BiBO$_{3}$ (P2$_{1}$/c), silicon on the boron site
functional: DD-RSH-CAM
ε(0/+) − E$_{v}$: 3.98 eV
E$_{c}$ − ε(0/+): 1.40 eV
ε(-/0) − E$_{v}$: 4.70 eV
E$_{c}$ − ε(-/0): 0.68 eV

hexagonal GaS, fluorine on the sulfur site
functional: r²SCAN+rVV10 with HSE06 band edges
ε(0/+) − E$_{v}$: 1.21 eV
E$_{c}$ − ε(0/+): 1.19 eV
ε(-/0) − E$_{v}$: 1.30 eV
E$_{c}$ − ε(-/0): 1.10 eV

Y$_{3}$TaO$_{7}$ (C222$_{1}$), fluorine on the oxygen site, 8c site (0.18, 0.37, 0.54)
functional: HSE06
ε(-/+) − E$_{v}$: 3.98 eV
E$_{c}$ − ε(-/+): 1.17 eV

Sc(TeO$_{3}$)F (Pnna), fluorine vacancy
functional: DD-RSH-CAM
remark: further charges may be stable
ε(-/+) − E$_{v}$: 4.43 eV
E$_{c}$ − ε(-/+): 1.51 eV

antiperovskite K$_{3}$OI, iodine vacancy
functional: DD-RSH-CAM
ε(0/+) − E$_{v}$: 2.35 eV
E$_{c}$ − ε(0/+): 1.88 eV
ε(-/0) − E$_{v}$: 3.44 eV
E$_{c}$ − ε(-/0): 0.80 eV

chalcopyrite CuGaSe2 (I-42d), interstitial H
functional: DD-RSH-CAM
ε(-/+) − E$_{v}$: 1.37 eV
E$_{c}$ − ε(-/+): 0.63 eV

Al$_{2}$O$_{3}$ (Pbcn), oxygen vacancy, 4c site (0, 0.95, 0.25)
functional: r²SCAN with HSE06 band edges
remark: further charges may be stable
ε(+/2+) − E$_{v}$: 4.13 eV
ε(0/+) − E$_{v}$: 4.41 eV
E$_{c}$ − ε(0/+): 3.08 eV

CdAlAsSe (R3m), nitrogen on the selenium site
functional: r²SCAN+rVV10 with HSE06 band edges
ε(-/0) − E$_{v}$: 0.07 eV
E$_{c}$ − ε(-/0): 1.93 eV

Zn$_{2}$TaN$_{3}$ (Cmc2$_{1}$), interstitial hydrogen atom
functional: HSE06
ε(-/+) − E$_{v}$: 2.78 eV
E$_{c}$ − ε(-/+): 0.72 eV

ScSiTe$_{3}$ (P$\bar{3}$1m), tellurium vacancy
functional: DD-RSH-CAM
ε(0/2+) − E$_{v}$: 0.57 eV
E$_{c}$ − ε(0/2+): 0.82 eV

wurtzite ZnO, silver on the zinc site complexed with gallium on the zinc site
functional: PBE0
ε(0/+) − E$_{v}$: 1.13 eV

Ag2CdSiSe2S2 (C2), N on S's site
functional: r²SCAN with HSE06 band edges
ε(-/0) − E$_{v}$: 0.67 eV
E$_{c}$ − ε(-/0): 1.04 eV

ZnSnAsP (I2$_{1}$2$_{1}$2$_{1}$), tin vacancy
functional: r²SCAN with HSE06 band edges
ε(0/2+) − E$_{v}$: 0.05 eV
E$_{c}$ − ε(0/2+): 1.09 eV

Ag$_{2}$In$_{2}$TeSe$_{3}$ (C2), tin on the indium site
functional: r²SCAN+rVV10 with HSE06 band edges
ε(0/+) − E$_{v}$: 0.92 eV
E$_{c}$ − ε(0/+): 0.01 eV

InGaZnO$_{4}$ (P2/m), lithium on the zinc site complexed with an indium vacancy, atomically ordered alloy
functional: PBE0
remark: the host may rearrange around Li_Zn–v_In(-1); Li_Zn–v_In can rearrange into a lower defect
ε(3-/-) − E$_{v}$: 2.11 eV

In$_{2}$Ti$_{2}$O$_{7}$ (C2/m), oxygen vacancy, 2c site (0, 0, 0.5)
functional: HSE06
remark: further charges may be stable
ε(0/2+) − E$_{v}$: 3.85 eV
E$_{c}$ − ε(0/2+): 1.01 eV